DFT results

Task: estimate the HSE06 result for a substitutional Br impurity at the O site in m-HfO2 (charge +2, spin 1/2, on the O site with 3 Hf at a mean 2.08 Å, about C1 symmetry, nucleus: Hf with 7 O at 2.04 to 2.30 Å, 2.12 Å from the atom with the most spin) (remark: this charge is never the stable one; the isotropic part lacks core polarization).
Answer: isotropic hyperfine coupling constant of ¹⁷⁷Hf -15.1 MHz and axial part (A∥ − A_iso)/2 of the ¹⁷⁷Hf hyperfine tensor -0.63 MHz

Task: estimate the DD-PBE0 on HSE06 geometries result for the Ca-Zr pair (Ca_Y–Zr_Y) in bixbyite Y2O3 (q = +1, S = 1/2, 6-fold and 6-fold coordinated Y sites with mean O–Y distances of 2.28 and 2.28 Å, approximate C1 symmetry).
Answer: total spin-up minus spin-down population of the Ca atoms 0.00 electrons, total spin-up minus spin-down population of the O atoms 1.02 electrons, total spin-up minus spin-down population of the Y atoms -0.02 electrons and total spin-up minus spin-down population of the Zr atoms 0.00 electrons

Task: estimate the r²SCAN result for a Zn atom (bonded to 4 O; 3.28 Å from the defect) at an O vacancy with one H 3.5 Å away (charge -1; as H on metal; the missing O was bonded to 1 In, 1 Ga and 1 Zn; the metals nearest to the vacant site are Zn at 1.7 Å, In at 1.9 Å, In at 2.4 Å, Zn at 3.3 Å and In at 3.4 Å) in amorphous indium gallium zinc oxide with an atomic ratio of In:Ga:Zn = 2:1:2 (remark: not checked against measurements; a learned potential made the glass; it may ionize in a larger cell; metals trap two of the electrons, and in HSE06 such forms are almost never as stable as charge +1; without the cell's charged background, about 0.2 eV higher per unit of positive charge; with the core hole its sign may differ).
Answer: initial-state Zn 1s core-level shift (CLS) from the mean Zn binding energy in the defect-free film 0.18 eV and Zn 1s BE shift (initial state only, same atom, defective minus pristine) 0.01 eV

Q: What does r²SCAN+rVV10 on rescaled r²SCAN geometries give for Br trapped at a vacancy of Si in RuSi (Pm-3m) (Br next to 8 Ru and 6 Si, including the vacancy's formation, Br taken from Br2 gas, removed Si referred to the pure element) (remark: not checked against measurements)?
A: The heat of solution without zero-point correction is 5.17 eV and the solution energy including r2SCAN zero-point energy is 5.19 eV.